Calculated properties

1. Ga₅AlN₃P₃ [P3m1, trigonal], Si at the N position (next to 3 Al and 1 Ga), 1-in-9 replacement: MACE-MPA-0 (machine-learned potential) substitution energy E_sub 2.11 eV
2. TiN [I4/mmm], B substituting for N, under -1% of biaxial strain in the (001) plane, 1 in 16: GGA-PBEsol substitution energy E_sub 2.89 eV
3. ThAu₂Al₂ [Cmme, orthorhombic], Ag at the Au position (5-fold site), 1-in-12 replacement: r²SCAN substitution energy E_sub 1.33 eV
4. α-CaAlF₅ [C2/c, monoclinic], Pb at the Al position, 1-in-4 replacement: PBE+D3(BJ) substitution energy E_sub 7.07 eV
5. IrCo₃Si₄ [R3, rhombohedral], Fe at the Ir position, 1-in-4 replacement: GGA-PBEsol substitution energy E_sub 0.00 eV
6. MAX-phase Ti₂CGe, Sc at the Ti position, 1-in-16 replacement: GGA-PBE (remark: doubtful) substitution energy E_sub 0.31 eV
7. InGa [Pm-3m, cubic], Zn at the Ga position, 1-in-16 replacement: r²SCAN substitution energy E_sub 0.02 eV
8. Al2NP [R3m], Ge substituting for P, 1 in 7: PET-OMat-S (machine-learned potential) (remark: doubtful: it includes the strain energy of another functional's geometry) substitution energy E_sub 1.90 eV
9. HfSn₂S₅Se [P3m1, trigonal], Sb at the Se position, 1-in-4 replacement: GGA-PBE (remark: doubtful: it includes the strain energy of another functional's geometry) substitution energy E_sub 1.45 eV
10. MgAl2O4 [R3m], F substituting for O (site 2 of 4), 1 in 16: SevenNet-l3i5 (machine-learned potential) substitution energy E_sub 2.27 eV
11. alpha-Si₃N₄, Ce at the Si position (site 2 of 2), 1-in-12 replacement: r2SCAN+rVV10 (remark: doubtful: it includes the strain energy of another functional's geometry) substitution energy E_sub 2.68 eV
12. Ga₃Al₂P₃As₂ [Cm, monoclinic], In at the Ga position (next to 4 As), 1-in-9 replacement: GGA-PBEsol substitution energy E_sub 0.51 eV
13. Ga₂AlN₃ [R3, rhombohedral], Ge at the Ga position (site 2 of 2), 1-in-16 replacement: PET-OMAD-S (machine-learned potential) substitution energy E_sub 0.73 eV
14. CuGaSTe [I212121], As substituting for S, 1 in 8: PET-OMat-S+D3(BJ) (machine-learned potential) substitution energy E_sub 1.16 eV
15. LiTi2O4 [Imm2], N substituting for O (site 3 of 4), 1 in 20: MACE-MPA-0 (machine-learned potential) substitution energy E_sub 2.60 eV
16. alpha-LiBi, Ag at the Bi position, 1-in-16 replacement: GGA-PBEsol (remark: doubtful) substitution energy E_sub 0.56 eV
17. 3C-SiC, Sb at the Si position, 1-in-27 replacement: PET-OMat-S (machine-learned potential) substitution energy E_sub 3.30 eV
18. vacancy-ordered double perovskite Cs2SnCl6 [Fm-3m], Al substituting for Sn, 1 in 4: r²SCAN (remark: doubtful: it includes the strain energy of another functional's geometry) substitution energy E_sub -0.14 eV
19. Na₂CuP [Cmcm, orthorhombic], Se at the P position, 1-in-8 replacement: MACE-MPA-0 (machine-learned potential) substitution energy E_sub -0.78 eV
20. Cd₂MgS₃ [P3m1, trigonal], P at the S position (next to 1 Cd and 3 Mg), 1-in-12 replacement: GGA-PBEsol substitution energy E_sub 3.16 eV
21. Zn5SeTe4 [R3m], Hg substituting for Zn (site 1 of 5), 1 in 20: GGA-PBEsol substitution energy E_sub 0.69 eV
22. MgZn₂S₂Se [P3m1, trigonal], As at the Se position, (0001) biaxial strain ε_∥ = +1.5% (ordered-cell indexing), 1 of 4 sublattice sites: GGA-PBE substitution energy E_sub 1.99 eV
23. HfWO₅ [Pmma, orthorhombic], Nb at the W position, 1-in-4 replacement: GGA-PBE (remark: doubtful: it includes the strain energy of another functional's geometry) substitution energy E_sub -0.47 eV
24. Al₈Se₅S₃ [Pm, monoclinic], Ge at the Al position (site 7 of 8), 1-in-16 replacement: DFT-LDA (remark: doubtful: it includes the strain energy of another functional's geometry) substitution energy E_sub 1.69 eV